{"formula": "monoclinic PdPt7GeSi7", "sg": "Pm, No. 6", "case": "neutral V_Si (site 4 of 5), supercell size: 32 atoms", "xc": "GGA-PBEsol", "electronic density of states near the Fermi level (within about 0.4 eV) [states/eV per atom]": 0.239}
{"formula": "trigonal Pt3SnS2Se6", "sg": "P3m1, No. 156", "case": "As_Se (site 6 of 6), 1 of 24 replaced", "xc": "PBE+D3(BJ)", "electronic density of states near the Fermi level (within about 0.4 eV) [states/eV per atom]": 0.212}
{"formula": "hexagonal Al5Co2", "sg": "P63/mmc, No. 194", "case": "neutral V_Co (12-fold site), supercell size: 28 atoms", "xc": "GGA-PBEsol", "electronic density of states near the Fermi level (within about 0.4 eV) [states/eV per atom]": 0.307}
{"formula": "tetragonal ScHfN2", "sg": "P4/mmm, No. 123", "xc": "LDA", "electronic density of states near the Fermi level (within about 0.4 eV) [states/eV per atom]": 0.197, "max. Γ phonon freq. (computed cell) [cm⁻¹]": 533.6}